Computed values

amorphous In-Ga oxide (In:Ga = 3:1), O atom (bonded to 2 In and 1 Ga; 4.00 Å from the defect) at interstitial H (charge +1; as a hydroxyl; nearest metals Ga at 2.2 Å, In at 2.6 Å, In at 2.6 Å, In at 2.7 Å and In at 2.7 Å) by r²SCAN (remark: such values missed their lab check; a learned potential made the glass) → C_Q(¹⁷O) 4.90 MHz, electric-field-gradient (EFG) asymmetry η 0.59